a-InGaZnO (In:Ga:Zn = 2:1:1), O atom (of a hydroxyl; neighbours In at 2.24 Å (which has 6 O), In at 2.39 Å (5 O), In at 2.44 Å (6 O); H at 0.993 Å; 0.99 Å from the defect) at interstitial H (charge -1; as a hydroxyl; nearest metals In at 2.5 Å, In at 2.7 Å, Zn at 2.8 Å, Zn at 2.8 Å and In at 2.9 Å); r2SCAN ΔSCF (remark: a learned potential made the glass; the structure isn't a minimum in HSE06; metals trap two of the electrons, and in HSE06 such forms are almost never as stable as charge +1; includes a lasting rearrangement of the glass; without the cell's charged background, about 0.2 eV higher per unit of positive charge); EB(O 1s) − ⟨EB(O 1s, defect-free film)⟩ 1.20 eV
a-GaZnO (Ga:Zn = 1:5), O vacancy (charge +1; the missing O was bonded to 2 Ga and 1 Zn; nearest metals Ga at 1.4 Å, Ga at 1.7 Å, Zn at 2.6 Å, Zn at 3.1 Å and Zn at 3.2 Å); HSE06 on r2SCAN geometries (remark: not checked against measurements; a learned potential made the glass; the structure isn't a minimum in HSE06; this form is never the stable one in HSE06); second-moment width √M2 of the full In, Ga and H ESR hyperfine envelope 42.6 mT; standard deviation of the full EPR spectrum due to In, Ga and H hyperfine splittings excluding the largest-contributing nucleus 26.5 mT; spin participation number divided by the number of atoms in the cell (N ≈ 150) 0.053
OH-terminated amorphous SiO2 (4.1 OH nm⁻²), band of the rock of CH3 bonded to C (mixed with the rock of CH3 bonded to N; rock of CH2 bonded to C and N; the highest in wavenumber of 4 such; one mode per cell) at the reacting site after the step O-H* + Hf(NEtMe)4 → O-Hf(NEtMe)3* + HNEtMe, 1.5 nm² supercell; rev-vdW-DF2 (remark: not checked against measurements; one small patch, and a learned potential made the glass; the product may have lower forms); out-of-plane IR intensity per cell 12 km/mol
rearranged hydroxylated (OH-terminated) hexagonal La2O3(0001) surface at an adsorbed HF coverage of 6.7 nm⁻², surface unit cell of 1.20 nm²; r2SCAN+rVV10 (remark: a rebuilt layer, which a real surface needn't reach); mean Bader charge before modification of surface O bonded to 1 H of the added atoms -1.37 e; mean atoms-in-molecules (AIM) Bader charge after the modification for surface O having 1 added H in its coordination shell -1.35 e; mean d(O–La) of intact back bonds, pre-modification, surface O receiving 1 added H 2.520 angstrom; dbb(O–La), mean over intact back bonds, after modification, surface O bonded to 1 added H 2.684 angstrom
amorphous HfO2 with 6.7 OH per nm², reaction O-H* + Hf(MeCp)2Me2 → O-Hf(MeCp)2Me* + CH4 (Hf(MeCp)2Me2 = dimethylbis(methylcyclopentadienyl)hafnium) at a full inhibitor layer of butanethiol (bound by BuSH + OH* → C4H9S* + H2O; 3.3 per nm²), 1.19 nm² cell; rev-vdW-DF2//r2SCAN+rVV10 (remark: not checked against measurements; a surface atom is drawn up, over an unknown barrier; an unconfirmed saddle; one patch of a glass that a learned potential made); transition-state energy relative to the separated reactants 1.43 eV; surface reaction barrier starting from the adsorbed state 2.16 eV; transition-state destabilization by the inhibitor (positive if raised), inhibited minus uninhibited surface at their respective best sites 1.71 eV
bare Ta(110), Al atom (bonded to 4 Ta of the surface) of reacted AlCl3 (split into Al (on Ta) and 3 × Cl (on Ta)), coverage 0.81 per nm²; r2SCAN on r2SCAN+rVV10 geometries (remark: other products may be lower); ground-state Bader charge of Al 0.20 e; q_Bader(Al) with the core hole (hole charge included) -0.70 e; increase in the adsorbate's Bader electron population with the core hole (an overestimate of the charge transfer) 1.87
TiO2:Y,Sb (α-PbO2 type, 1 Y_Ti + 1 Sb_Ti per 8 f.u.), lowest-energy config. found, stress σ = 0; DFT-LDA (remark: the same calculation in r2SCAN+rVV10 missed its lab check; these methods wrongly put other TiO2 phases below rutile; the α-PbO2-type cell's phonons weren't tested); total energy with respect to the rutile phase -73.7 meV per formula unit
a-InGaZnO (In:Ga:Zn = 1:1:4), Zn atom (bonded to 4 O at 1.94 to 2.05 Å), quenched structure 3, no defects; r2SCAN meta-GGA (remark: such values missed their lab check; a learned potential made the glass); nuclear quadrupole coupling constant C_Q of ⁶⁷Zn -20.8 MHz; quadrupole asymmetry parameter η 0.33